compound; symmetry; system; functional; result
Co3Al2Ge2; R-3m; (0001) surface, no spin; DFT (r2SCAN); E_surf 0.9 J/m^2
SiTeS; #14; -; DFT (r2SCAN); formation enthalpy -0.4 eV/atom